formula	space group	system	theory	result
Pd-Ni compound PdNi2	P-3m1, trigonal	under uniaxial strain of +1% in the [0001] direction	GGA-PBEsol	average Poisson strain -0.250 %
ordered Al0.5In0.5As	P-3m1, trigonal	-	GGA-PBEsol	N(E) within ~0.2 eV of EF 0.452 states/eV per atom
Be3InPSb2	P-6m2, hexagonal	with the lattice vectors of Be3InPAs2	revPBE	N(E) within ~0.2 eV of EF 0.236 states/eV per atom
KPb2Br5	I4/mcm	-	GGA-PBE	average volume per atom 33.8 Å³/atom
TiSn2S3Se3	P3m1	-0.8% biaxial strain in the (0001) plane	r2SCAN+D3(BJ)	a-axis length 3.626 angstrom; length of lattice vector c 18.16 angstrom; mass per unit volume 4.965 g/cm³; nearest-neighbor distance averaged over all atoms 2.574 angstrom; minimum first-shell distance around Ti 2.567 angstrom; longest center-to-vertex distance in the Ti coordination polyhedron 2.568 angstrom
ZrV2TaSi8 (zirconium vanadium tantalum silicide)	C222, orthorhombic	-	r²SCAN	N(E) within ~0.4 eV of EF 0.335 states/eV per atom
ordered Mg0.5Zn0.5O	Pmn2_1, orthorhombic	biaxial ε∥ = -1%, (001) plane	PBE+D3(BJ)	energy difference ΔE with respect to the unstrained lattice 0.746 meV/atom; mean biaxial stress (tension positive) -0.976 GPa
Hg3Ni3B4O12	R3, rhombohedral	-	r²SCAN	magnetic moment per atom 0.09 μB per atom